{"formula": "La2ZrN3", "sg": "#164", "xc": "PET-OMAD-S (machine-learned potential)", "C44 [GPa]": 82.21, "Poisson's ratio (Hill)": 0.285, "longitudinal wave velocity of the polycrystalline aggregate [km s⁻¹]": 5.842, "transverse sound velocity vt of the polycrystalline aggregate [km s⁻¹]": 3.203, "elastic-constant Debye temperature TD [K]": 425.5}
{"formula": "EuAgTeF", "sg": "P4/nmm", "xc": "r²SCAN", "C44 [GPa]": 27.09, "maximum spin magnetic moment on a single atom [μB]": 6.843, "Poisson's ratio (Hill)": 0.308, "longitudinal wave velocity of the polycrystalline aggregate [km s⁻¹]": 3.336, "transverse sound velocity vt of the polycrystalline aggregate [km s⁻¹]": 1.757, "elastic-constant Debye temperature TD [K]": 207.9}
{"formula": "GeBiTe3", "sg": "#162", "xc": "LDA", "C44 [GPa]": 15.34, "Poisson's ratio (Hill)": 0.274}
{"formula": "CaMgGe", "sg": "#129", "xc": "PET-MAD-S 1.6 (machine-learned potential)", "C44 [GPa]": 37.76, "Poisson's ratio (Hill)": 0.191, "longitudinal wave velocity of the polycrystalline aggregate [km s⁻¹]": 5.506, "transverse sound velocity vt of the polycrystalline aggregate [km s⁻¹]": 3.404, "elastic-constant Debye temperature TD [K]": 390.1}
{"formula": "AlNi2In", "sg": "P63/mmc", "xc": "SevenNet-0 (machine-learned potential)", "C44 [GPa]": 37.33, "Poisson's ratio (Hill)": 0.358, "longitudinal wave velocity of the polycrystalline aggregate [km s⁻¹]": 4.703, "transverse sound velocity vt of the polycrystalline aggregate [km s⁻¹]": 2.214, "elastic-constant Debye temperature TD [K]": 303.3}
{"formula": "RhCu4Al3", "sg": "P3m1", "xc": "MACE-MPA-0 (machine-learned potential)", "C44 [GPa]": 42.21, "Poisson's ratio (Hill)": 0.332, "longitudinal wave velocity of the polycrystalline aggregate [km s⁻¹]": 5.193, "transverse sound velocity vt of the polycrystalline aggregate [km s⁻¹]": 2.602, "elastic-constant Debye temperature TD [K]": 364.5}
{"formula": "LaTiCu2Ga", "sg": "I-4m2", "xc": "PET-MAD-S 1.6 (machine-learned potential)", "C44 [GPa]": 33.10, "Poisson's ratio (Hill)": 0.336, "longitudinal wave velocity of the polycrystalline aggregate [km s⁻¹]": 4.441, "transverse sound velocity vt of the polycrystalline aggregate [km s⁻¹]": 2.206, "elastic-constant Debye temperature TD [K]": 277.9}
{"formula": "ZrRuCu2", "sg": "#123", "xc": "PET-OMat-S (machine-learned potential)", "C44 [GPa]": 95.74, "Poisson's ratio (Hill)": 0.307, "longitudinal wave velocity of the polycrystalline aggregate [km s⁻¹]": 5.442, "transverse sound velocity vt of the polycrystalline aggregate [km s⁻¹]": 2.869, "elastic-constant Debye temperature TD [K]": 390.3}
{"formula": "CaZnAsCl", "sg": "#166", "xc": "PET-OMAD-S+D3(BJ) (machine-learned potential)", "C44 [GPa]": 21.93, "Poisson's ratio (Hill)": 0.252}
{"formula": "MoPt2Au2", "sg": "P-3m1", "xc": "SevenNet-l3i5 (machine-learned potential)", "C44 [GPa]": 7.90, "Poisson's ratio (Hill)": 0.452, "longitudinal wave velocity of the polycrystalline aggregate [km s⁻¹]": 3.486, "transverse sound velocity vt of the polycrystalline aggregate [km s⁻¹]": 1.032, "elastic-constant Debye temperature TD [K]": 136.4}
{"formula": "barium pernitride", "sg": "#139", "xc": "PET-OMAD-S (machine-learned potential)", "C44 [GPa]": 5.68, "Poisson's ratio (Hill)": 0.352}
{"formula": "ordered In2CS0.5Se0.5", "sg": "#82", "xc": "PET-OMAD-S (machine-learned potential)", "C44 [GPa]": 50.76, "Poisson's ratio (Hill)": 0.301, "longitudinal wave velocity of the polycrystalline aggregate [km s⁻¹]": 4.636, "transverse sound velocity vt of the polycrystalline aggregate [km s⁻¹]": 2.474, "elastic-constant Debye temperature TD [K]": 297.5}